Computed values

Task: estimate the DFT-HSE06 result for a (100)-oriented surface of Sr2FeReO6 (SFRO) (space group #87) (11.0 Å film) (remark: doubtful).
Answer: computed energy band gap 1.09 eV

Task: estimate the DFT-r2SCAN result for a (10-10)-oriented surface of SnCo3Nb2 (space group #194) (4.3 Å film).
Answer: average DOS within approximately ±0.2 eV of the Fermi level 0.792 states/eV per atom and highest spin moment of any atom 1.789 μB